First-principles data

| Compound | Space group | Method | Result | lab value |
|---|---|---|---|---|
| Ti5NbC6 | #12 | DFT-r2SCAN | crystallographic density Dx 5.42 g/cm3; signed distance to the hull of all other phases (positive above) -3 meV per atom; atomisation energy per atom 7.24 eV per atom; density of states at the Fermi level 0.19 per eV per atom | - |
| orthorhombic SrCuO2 | - | r²SCAN+U | crystallographic density Dx 5.33 g/cm3; signed distance to the hull of all other phases (positive above) -8 meV per atom | density = 5.32 g/cm³ (single crystal, X-ray density) |
| Sm3Mg2Al | #164 | DFT-r2SCAN | crystallographic density Dx 5.39 g/cm3; density of states at the Fermi level 0.97 per eV per atom | - |
| Zr3Co2 | #12 | DFT-r2SCAN | crystallographic density Dx 7.24 g/cm3; signed distance to the hull of all other phases (positive above) 63 meV per atom; atomisation energy per atom 5.50 eV per atom; density of states at the Fermi level 0.73 per eV per atom | - |
| Li2Nd3In4 | Amm2 | DFT-r2SCAN | crystallographic density Dx 6.34 g/cm3; signed distance to the hull of all other phases (positive above) -14 meV per atom; density of states at the Fermi level 0.54 per eV per atom | - |
| Ti3WC4 | #139 | DFT-r2SCAN | crystallographic density Dx 7.71 g/cm3; signed distance to the hull of all other phases (positive above) 15 meV per atom; atomisation energy per atom 7.35 eV per atom; density of states at the Fermi level 0.27 per eV per atom | - |
| Ca2ZrTiSi2O10 | #2 | DFT-r2SCAN | crystallographic density Dx 3.73 g/cm3; signed distance to the hull of all other phases (positive above) 10 meV per atom; atomisation energy per atom 6.64 eV per atom | - |
| NaInSn2 | #19 | DFT-r2SCAN | crystallographic density Dx 5.20 g/cm3; signed distance to the hull of all other phases (positive above) 3 meV per atom; atomisation energy per atom 2.69 eV per atom | - |
| BaSrO2 | #166 | DFT-r2SCAN | crystallographic density Dx 5.57 g/cm3; signed distance to the hull of all other phases (positive above) 23 meV per atom; atomisation energy per atom 5.22 eV per atom | - |
| Sr6ZrO8 | #225 | DFT-r2SCAN | crystallographic density Dx 4.74 g/cm3; signed distance to the hull of all other phases (positive above) 19 meV per atom; atomisation energy per atom 5.76 eV per atom | - |
| TbNiSi | #62 | DFT-r2SCAN | crystallographic density Dx 8.00 g/cm3; density of states at the Fermi level 0.60 per eV per atom | - |
| Ba5SrO6 | #12 | DFT-r2SCAN | crystallographic density Dx 5.85 g/cm3; signed distance to the hull of all other phases (positive above) 13 meV per atom; atomisation energy per atom 5.20 eV per atom | - |